C10H12O4 (P-1) | HSE06 hybrid DFT | calculated direct band gap: 2.50 eV | calculated SOC-corrected band gap: 2.50 eV
Cs2Sc2Se3Te (P3m1) | HSE06 hybrid DFT | calculated direct band gap: 2.08 eV | calculated SOC-corrected band gap: 1.09 eV | calculated direct band gap with SOC: 1.81 eV
Ca3GeAs4 (Pnma) | r²SCAN+rVV10 | calculated direct band gap: 0.87 eV
Rb2B10O14(OH)4·H2O (P-1) | HSE06 hybrid DFT | calculated direct band gap: 7.78 eV | calculated SOC-corrected band gap: 7.72 eV
F8LaLi2Pu (I-4) | HSE06 hybrid DFT | calculated direct band gap: 3.71 eV
SnF4 (Cmmm) | r²SCAN+rVV10 | calculated direct band gap: 4.31 eV | calculated SOC-corrected band gap: 4.28 eV
Be2CsH2P (Cmcm) | HSE06 hybrid DFT | calculated direct band gap: 3.28 eV | calculated SOC-corrected band gap: 3.25 eV
F6NRb (R-3) | r2SCAN meta-GGA | calculated direct band gap: 2.71 eV
Cs2I5PaSe (I4mm) | r²SCAN+rVV10 | calculated direct band gap: 1.62 eV | calculated SOC-corrected band gap: 1.35 eV
BaBiFS2 (P4/nmm) | HSE06 hybrid DFT | calculated direct band gap: 1.32 eV | calculated SOC-corrected band gap: 0.82 eV | calculated direct band gap with SOC: 0.82 eV
Gd4GeO8 (Pnma) | HSE06 hybrid DFT | calculated direct band gap: 4.94 eV
Ag2Br2Cl3Cs3 (I4/mmm) | HSE06 hybrid DFT | calculated direct band gap: 3.98 eV | calculated SOC-corrected band gap: 3.10 eV
CsK2O2Pd (Pnnm) | HSE06 hybrid DFT | calculated direct band gap: 1.90 eV
PbGa2O4 (Ama2) | GW (G₀W₀@r²SCAN) | calculated direct band gap: 5.60 eV | Z_VBM: 0.78 | quasiparticle renormalization factor Z at the CBM: 0.83 | calculated SOC-corrected band gap: 5.40 eV | calculated direct band gap with SOC: 5.43 eV
InO12P3Ti2 (R-3c) | HSE06 hybrid DFT | calculated direct band gap: 2.94 eV | calculated SOC-corrected band gap: 2.91 eV
CeH2O6P2 (P-3m1) | r²SCAN+rVV10 | calculated direct band gap: 1.69 eV